Calculated properties

Q: What does PET-OMat-S (machine-learned potential) give for KRbLi2Te2 [#99]?
A: The G_H is 10.88 GPa, the E_VRH is 27.30 GPa, the alloy formation enthalpy from the P4/nmm parent compounds RbLiTe and KLiTe is 3.024 meV atom⁻¹, the ν_VRH is 0.255, the longitudinal wave speed c_L in a polycrystal is 3.106 km s⁻¹ and the transverse acoustic velocity v_T in polycrystalline form is 1.782 km s⁻¹.

Task: estimate the SevenNet-0 (machine-learned potential) result for BaPd2Ga [#166].
Answer: G_H 19.37 GPa, E_VRH 52.21 GPa, stiffness matrix element C11 95.32 GPa, stiffness matrix element C12 55.03 GPa, stiffness matrix element C13 35.28 GPa and stiffness matrix element C33 80.47 GPa

Task: estimate the optB88-vdW result for RbSrSb [#129].
Answer: G_H 7.29 GPa, E_VRH 19.07 GPa, stiffness matrix element C11 30.82 GPa, stiffness matrix element C12 4.68 GPa, stiffness matrix element C13 12.67 GPa and stiffness matrix element C33 28.17 GPa

Task: estimate the PET-MAD-S 1.6 (machine-learned potential) result for Y5ScAsS5 [P1].
Answer: G_H 45.19 GPa, E_VRH 116.0 GPa, max. Γ phonon freq. (computed cell) 285.8 cm⁻¹, alloy formation enthalpy from the C2/m parent compounds Sc6AsS5 and Y6AsS5 9.993 meV atom⁻¹, ν_VRH 0.283 and longitudinal wave speed c_L in a polycrystal 5.612 km s⁻¹